According to r²SCAN, the Zn-Si pair (Zn_Ga–Si_As) in zinc-blende GaAs (net charge 0 e) (remark: such values missed their lab check; one k-point can split like atoms by about 0.3 eV) has an initial-state chemical shift of the As 3d binding energy with respect to the defect-free host, averaged over 2 atoms located 3.0 Å from the center of the defect of -0.19 eV, an As 3d XPS binding energy shift from the pristine host (initial-state approximation, one atom 3.1 Å away from the defect center) of -0.26 eV, an initial-state chemical shift of the As 3d binding energy with respect to the defect-free host, averaged over 2 atoms located 5.0 Å from the center of the defect of 0.04 eV and an As 3d XPS binding energy shift from the pristine host (initial-state approximation, one atom 5.1 Å away from the defect center) of -0.01 eV.